Simulation summary

* ordered Ga0.5Al0.5P (#186): DFT (r2SCAN) shear modulus 54 GPa, Young's modulus of elasticity 134 GPa
* PbBi3 (P-3m1): r2SCAN+rVV10 shear modulus 18 GPa, Young's modulus of elasticity 47 GPa
* YZrPd6 (#123): DFT (r2SCAN) shear modulus 75 GPa, Young's modulus of elasticity 194 GPa
* NaCaN4 (I41/amd): DFT (PBEsol) shear modulus 24 GPa, Young's modulus of elasticity 63 GPa
* MoAlP (Fdd2): DFT (r2SCAN) shear modulus 94 GPa, Young's modulus of elasticity 242 GPa
* CaPbSe2 (#166): r2SCAN+rVV10 shear modulus 32 GPa, Young's modulus of elasticity 80 GPa
* PbCu2O4 (#88): r2SCAN+U shear modulus 59 GPa, Young's modulus of elasticity 158 GPa
* Sr3PdO4 (#62): r2SCAN+rVV10 shear modulus 43 GPa, Young's modulus of elasticity 112 GPa